Compound & Space group & Theory & Result \\
\hline
Co2(SeO3)Cl2 & P21/m & r²SCAN+U+rVV10 shifted to the HSE06 gap & static refractive index n(0) 1.95; clamped-ion dielectric permittivity ε(∞) 3.79; n(589 nm) 1.99; birefringence in the long-wavelength limit 0.103; double refraction for 589 nm light 0.112; V$_{d}$ 28 \\
tetragonal As1 H1 Na2 & I4mm & r²SCAN shifted to the HSE06 gap & static refractive index n(0) 2.16; clamped-ion dielectric permittivity ε(∞) 4.68; n(589 nm) 2.42; birefringence in the long-wavelength limit 0.224; double refraction for 589 nm light 0.423; E$_{onset}$ (direct absorption, α = 1/μm) 1.74 eV \\
monoclinic B12 H12 Mg1 & Cc & r²SCAN+rVV10 shifted to the HSE06 gap & static refractive index n(0) 1.89; clamped-ion dielectric permittivity ε(∞) 3.56; n(589 nm) 1.92; birefringence in the long-wavelength limit 0.038; double refraction for 589 nm light 0.042; V$_{d}$ 39 \\
tetragonal Na1 Np1 O4 Rb1 & I4mm & r²SCAN shifted to the HSE06 gap & static refractive index n(0) 1.82; clamped-ion dielectric permittivity ε(∞) 3.31; n(589 nm) 1.86; birefringence in the long-wavelength limit 0.018; double refraction for 589 nm light 0.001; V$_{d}$ 26 \\